Simulation summary

* PdCu4 [I4/m], +1.5% uniaxial strain along [001]: HSE06 D(E) averaged from about 0.2 eV below to about 0.2 eV above EF 0.246 states/eV per atom, total energy per atom referenced to zero strain 0.663 meV/atom, uniaxial stress (tension positive) 1.055 GPa
* hexagonal MoRu2 [P-6m2]: PBEsol D(E) averaged from about 0.2 eV below to about 0.2 eV above EF 0.918 states/eV per atom, free-carrier plasma energy averaged over all directions 6.706 eV, in-plane Drude plasma frequency 7.115 eV, intraband plasma energy for polarisation parallel to the c axis 5.803 eV, bulk resistivity × MFP, directional mean 6.071 10⁻¹⁶ Ω m², ρλ perpendicular to the c-axis 5.300 10⁻¹⁶ Ω m²
* tetragonal Hf2ZrAl [P4/mmm]: PBEsol D(E) averaged from about 0.2 eV below to about 0.2 eV above EF 0.731 states/eV per atom, Fermi-surface average of vF 2.996 10⁵ m/s, polycrystalline shear modulus in the Voigt-Reuss-Hill approximation 65.36 GPa, isotropic Young's modulus in the Voigt–Reuss–Hill (VRH) scheme 164.4 GPa, C11 171.2 GPa, C12 87.26 GPa
* trigonal TiPt2S2Se4 [P3m1]: rVV10 D(E) averaged from about 0.2 eV below to about 0.2 eV above EF 0.261 states/eV per atom, polycrystalline shear modulus in the Voigt-Reuss-Hill approximation 25.08 GPa, isotropic Young's modulus in the Voigt–Reuss–Hill (VRH) scheme 63.41 GPa, C11 135.3 GPa, C12 44.03 GPa, C13 26.76 GPa
* hexagonal Ti3Ni2Ag3 [P-62m]: LDA D(E) averaged from about 0.2 eV below to about 0.2 eV above EF 0.909 states/eV per atom
* IrO2 [P42/mnm], +1% uniaxial strain along [100]: r2SCAN D(E) averaged from about 0.2 eV below to about 0.2 eV above EF 0.480 states/eV per atom, total energy per atom referenced to zero strain 0.347 meV/atom, uniaxial stress (tension positive) 1.052 GPa
* cubic HfNiBi [F-43m], +3% biaxial (110) strain at constant perpendicular cell length: r2SCAN D(E) averaged from about 0.2 eV below to about 0.2 eV above EF 0.612 states/eV per atom, Fermi-surface average of vF 4.685 10⁵ m/s, total energy per atom referenced to zero strain 26.42 meV/atom, average in-plane stress (tensile positive) 6.453 GPa
* cubic NiLi7 [Fm-3m], at the lattice parameters of NiAg7: HSE06 (remark: doubtful: the cells may be in different spin or electronic states, so their differences needn't come from the stated change) D(E) averaged from about 0.2 eV below to about 0.2 eV above EF 0.380 states/eV per atom
* orthorhombic Ni5Al3 [Cmmm], +3% (010) biaxial strain: HSE06 D(E) averaged from about 0.2 eV below to about 0.2 eV above EF 0.309 states/eV per atom, total energy per atom referenced to zero strain 13.78 meV/atom, average in-plane stress (tensile positive) 5.803 GPa
* B2 CoFe, -1% (111) biaxial strain: r2SCAN D(E) averaged from about 0.2 eV below to about 0.2 eV above EF 0.355 states/eV per atom, Fermi-surface average of vF 6.470 10⁵ m/s, spin polarization near the Fermi level -27.71 %, largest single-site spin moment (m_max) 3.079 μ_B, total energy per atom referenced to zero strain 3.290 meV/atom, average in-plane stress (tensile positive) -4.700 GPa [experiment: unstrained CoFe (Pm-3m): ordered moment = 2.9 μB (for Fe)]
* WMoNi2 [Pm]: HSE06 D(E) averaged from about 0.2 eV below to about 0.2 eV above EF 0.663 states/eV per atom
* trigonal TaPt2SSe5 [P3m1], -1.6% (0001) biaxial strain: r2SCAN+D3(BJ) D(E) averaged from about 0.2 eV below to about 0.2 eV above EF 0.230 states/eV per atom, total energy per atom referenced to zero strain 5.957 meV/atom, average in-plane stress (tensile positive) -2.820 GPa
* alpha-titanium(III) oxide: r2SCAN D(E) averaged from about 0.2 eV below to about 0.2 eV above EF 0.439 states/eV per atom
* tetragonal Mg2LiNi [P4/mmm]: HSE06 D(E) averaged from about 0.2 eV below to about 0.2 eV above EF 0.447 states/eV per atom
* orthorhombic Ti4Mo3Ir [Pmmm]: AM05 D(E) averaged from about 0.2 eV below to about 0.2 eV above EF 1.095 states/eV per atom
* tetragonal PtNi2Ga3 [P4/mmm]: BEEF-vdW D(E) averaged from about 0.2 eV below to about 0.2 eV above EF 0.467 states/eV per atom
* tetragonal MgTi2Pd3 [P4/mmm], at the lattice parameters of MgSc2Pd3: LDA+SOC D(E) averaged from about 0.2 eV below to about 0.2 eV above EF 1.322 states/eV per atom, largest single-site spin moment (m_max) 0.011 μ_B
* orthorhombic TaGa [Cmcm]: r2SCAN D(E) averaged from about 0.2 eV below to about 0.2 eV above EF 0.213 states/eV per atom, Fermi-surface average of vF 5.210 10⁵ m/s
* cubic HfNi4Pt [F-43m]: PBEsol D(E) averaged from about 0.2 eV below to about 0.2 eV above EF 1.016 states/eV per atom, polycrystalline shear modulus in the Voigt-Reuss-Hill approximation 110.3 GPa, isotropic Young's modulus in the Voigt–Reuss–Hill (VRH) scheme 285.8 GPa, C11 369.2 GPa, C12 164.5 GPa, C44 115.9 GPa
* Na2NiZnO4 [P2/m], +1.2% uniaxial strain along [100]: PBEsol D(E) averaged from about 0.2 eV below to about 0.2 eV above EF 0.358 states/eV per atom, total energy per atom referenced to zero strain 0.753 meV/atom, uniaxial stress (tension positive) 2.087 GPa
* tetragonal CuAu2In [P4/mmm], at the lattice parameters of PdAu2In: PBEsol D(E) averaged from about 0.2 eV below to about 0.2 eV above EF 0.308 states/eV per atom, Fermi-surface average of vF 11.39 10⁵ m/s
* cubic MgHfIrGa [F-43m]: PBEsol D(E) averaged from about 0.2 eV below to about 0.2 eV above EF 0.415 states/eV per atom, Fermi-surface average of vF 4.560 10⁵ m/s, polycrystalline shear modulus in the Voigt-Reuss-Hill approximation 43.97 GPa, isotropic Young's modulus in the Voigt–Reuss–Hill (VRH) scheme 119.7 GPa, C11 166.1 GPa, C12 132.0 GPa
* tetragonal MgZrZn [P4/nmm], +2.4% (001) biaxial strain: optB88-vdW D(E) averaged from about 0.2 eV below to about 0.2 eV above EF 0.689 states/eV per atom
* Cu2Sb-type manganese aluminum germanide, uniaxial [001] strain of -1%: vdW-DF-cx D(E) averaged from about 0.2 eV below to about 0.2 eV above EF 0.519 states/eV per atom, spin polarization near the Fermi level -12.51 %, largest single-site spin moment (m_max) 2.096 μ_B [experiment: unstrained MnAlGe (Cu2Sb type, P4/nmm): ordered moment = 1.7 μB (for Mn, M(I) site)]